Q: What does r2SCAN give for an additional Sb atom in carbon-doped oxide (SiCOH) with one methyl per Si atom (charge state q = -1, lowest-energy site per supercell, averaged over supercells) (remark: the glass is a bond-switching model)?
A: The net atomic charge of Sb from Bader analysis is -0.15 e and the total spin moment of the cell is 0 Bohr magnetons.

Task: estimate the r2SCAN (VASP) result for Sb_P at the (111) CTB in InP (indium monophosphide) [F-43m, no. 216] (rotational twin, charge state 0).
Answer: QTAIM charge of Sb in the site adjacent to the fault plane -0.5 e, minimum Sb–In separation for the site nearest the fault plane 2.760 Å, Sb off-site displacement (site nearest the fault plane) 0.01 Å, QTAIM charge of Sb at a site remote from the fault -0.5 e, shortest nearest-neighbour distance d(Sb–In) at a site remote from the fault 2.760 Å and off-center displacement of Sb far from the fault 0.00 Å

Q: What does r2SCAN+rVV10 give for single Sb atom on freestanding 1H-MoTe<sub>2</sub> monolayer with an Te divacancy formed by removing the top and bottom Te atoms of one column (at the relaxed adatom position)?
A: The net atomic charge of Sb from Bader analysis is -0.09 e, the Hirshfeld magnetic moment of Sb is 0.14 Bohr magnetons, the total spin moment of the cell is 1 Bohr magnetons and the closest Sb–Mo distance is 2.74 Å.

Task: estimate the r2SCAN on r2SCAN+rVV10 geometries result for a surface Sb atom (bonded to 3 Ga; level with the surface's top heavy atom; one of 6 alike) of bare GaSb(110).
Answer: ground-state partial charge on Sb from Bader analysis -0.29 e

Q: What does r2SCAN give for an extra Sb atom in amorphous W2N (relaxed from the largest voids, mean over sites) (remark: a learned potential made the glass)?
A: The QTAIM charge of Sb at the saddle point of the hop with the smallest migration barrier is -0.27 e, the V<sub>B</sub>(Sb) at the TS of the lowest-E<sub>a</sub> hop is 21.6 Å³, the atomic magnetic moment of Sb at the saddle of the minimum-barrier hop is 0.0 Bohr magnetons and the nearest-neighbor distance of Sb at the saddle point of the lowest-barrier hop is 2.57 Å.

Q: What does r2SCAN+rVV10 give for an Sb adatom on suspended graphene with a V<sub>4</sub> vacancy (a C atom plus its three nearest neighbours) (at the relaxed adatom position)?
A: The net atomic charge of Sb from Bader analysis is 0.99 e, the Hirshfeld magnetic moment of Sb is 0.00 Bohr magnetons, the total spin moment of the cell is 0 Bohr magnetons and the closest Sb–C distance is 2.06 Å.

Q: What does r2SCAN+rVV10 give for one Sb atom on free-standing monolayer h-BN with a six-atom hole (one ring) (where it lands)?
A: The net atomic charge of Sb from Bader analysis is 0.62 e, the Hirshfeld magnetic moment of Sb is 0.81 Bohr magnetons, the total spin moment of the cell is 1 Bohr magnetons and the closest Sb–N distance is 2.04 Å.

Q: What does r2SCAN give for (111) cleavage through a layer of substitutional Sb on Cu sites in Cu (copper) [Fm-3m, no. 225] (Sb in the uncleaved crystal, Sb areal density 4.52 nm⁻², i.e. 1 per 4 primitive 2D cells, uncharged cell, interlayer spacing 2.06 Å at the cut)?
A: The q<sub>Bader</sub>(Sb) is 0.15 e, the nearest Sb–Cu separation is 2.527 Å and the sheet-normal dilatation is 0.29 Å.

Q: What does r2SCAN on r2SCAN+rVV10 geometries give for a Sb atom (bonded to 3 Br) of gaseous antimony tribromide (SbBr3) (molecule in isolation)?
A: The ground-state partial charge on Sb from Bader analysis is 1.33 e and the Bader atomic charge q(Sb) in the core-hole final state, hole charge counted is 1.40 e.

Task: estimate the r2SCAN result for an added Sb atom in organosilicate glass (SiCOH), methyl-to-silicon ratio 2:3 (charge state q = +2, lowest-energy site per supercell, averaged over supercells) (remark: the glass is a bond-switching model).
Answer: net atomic charge of Sb from Bader analysis 1.37 e and total spin moment of the cell 1 Bohr magnetons

Q: What does r2SCAN give for Sb_W at the (112) CTB in W (wolfram) [Im-3m, no. 229]?
A: The QTAIM charge of Sb in the site adjacent to the fault plane is -0.35 e, the d<sub>min</sub>(Sb–X) at the site nearest the fault plane, X = any neighboring atom is 2.804 Å, the QTAIM charge of Sb at a site remote from the fault is -0.35 e, the shortest interatomic distance to Sb at a site far from the fault is 2.805 Å and the defect relaxation volume away from the fault, in the bulk-like region is 3.3 Å³.

Q: What does r2SCAN give for Sb_O at the (11-20) prismatic stacking fault in ZnO (zinc monoxide) [P6<sub>3</sub>mc, no. 186] (R = 1/2[1-101], q = -1)?
A: The QTAIM charge of Sb in the site adjacent to the fault plane is -0.67 e, the d<sub>min</sub>(Sb–X) at the site nearest the fault plane, X = any neighboring atom is 2.465 Å, the QTAIM charge of Sb at a site remote from the fault is -0.67 e and the shortest interatomic distance to Sb at a site far from the fault is 2.441 Å.